C + Na system (two neutral atoms in free space), lowest electronic state found, head-on collision, vs. center-of-mass energy | scalar-relativistic Hartree-Fock (remark: not checked against measurements) | closest-approach distance at 1 eV 1.653 angstrom | closest-approach distance at 3 eV 1.518 angstrom | closest-approach distance at 10 eV 1.232 angstrom | closest-approach distance at 30 eV 0.888 angstrom | closest-approach distance at 100 eV 0.622 angstrom | closest-approach distance at 300 eV 0.4355 angstrom